First-principles data

monoclinic K3Na2Sr3Nb4Mo4O24 [C2, monoclinic], element: Nb by r2SCAN, with a core hole -> site-averaged niobium 3d5/2 XPS binding energy calculated with a core hole 205.50 eV, range of Nb 3d5/2 core-level binding energies across sites 0.02 eV